Task: estimate the r2SCAN result for the Ce-Gd-Ru compound Ce2GdRu2 in C2/c.
Answer: principal EFG component Vzz at the Gd site 10.6 ×10²¹ V/m², η of the EFG at Gd 0.15, magnitude of the Gd quadrupole coupling constant 324 MHz, highest pure quadrupole resonance frequency of gadolinium 163 MHz, principal EFG component Vzz at the Ru site 15.0 ×10²¹ V/m² and η of the EFG at Ru 0.72

Task: estimate the r2SCAN+rVV10 result for Tl2MgSnCl6 in P21/c.
Answer: principal EFG component Vzz at the Tl site -3.78 ×10²¹ V/m², η of the EFG at Tl 0.55, principal EFG component Vzz at the Mg site -0.093 ×10²¹ V/m², η of the EFG at Mg 0.28, magnitude of the Mg quadrupole coupling constant 0.448 MHz and highest pure quadrupole resonance frequency of magnesium 0.133 MHz